Simulation summary

r2SCAN gives Zr2N2Se [P63/mmc] (-1% biaxial strain in the (0001) plane) (remark: without LO-TO splitting) a highest zone-center phonon of 638 cm⁻¹. RS-DDH gives Mg$_{2}$TiO$_{4}$ (magnesium orthotitanate) [C2/m, no. 12] a calculated band gap of 5.1 eV. HSE06 gives Sc$_{2}$AgC [R-3m, no. 166] a formation energy of -0.4 eV per atom. LDA predicts that HfZr$_{2}$NbN$_{4}$ [Pmm2, no. 25] has a density of states within about 0.2 eV of the Fermi level of 0.349 states/eV per atom. LDA gives La$_{2}$Ir$_{2}$Ni [Immm, no. 71] ((001) biaxial strain, ε = +4.5%) a density of states within about 0.2 eV of the Fermi level of 0.544 states/eV per atom. PET-OMat-S (machine-learned potential) gives BeCdGe$_{2}$As$_{4}$ [I-42m, no. 121] (remark: without LO-TO splitting) a highest zone-center phonon of 500 cm⁻¹. PBEsol predicts that Ir$_{4}$Cu$_{5}$Pd [P2/m, no. 10] has a density of states within about 0.4 eV of the Fermi level of 0.690 states/eV per atom, a shear modulus (Hill average) of 110.2 GPa, a Young's modulus (Hill average) of 287.1 GPa, a highest zone-centre vibration of the computed cell of 256.6 cm⁻¹, an energy of mixing from Ir2Pd3 and Ir2Cu3 in the R-3m structure of -30.79 meV/atom and a Poisson's ratio (Hill average) of 0.303. HSE06 predicts that Y$_{2}$Sc$_{2}$Si$_{2}$N [I4/mmm, no. 139] (in the Y$_{2}$Sc$_{2}$Ge$_{2}$N lattice) has a calculated band gap of 0.0 eV.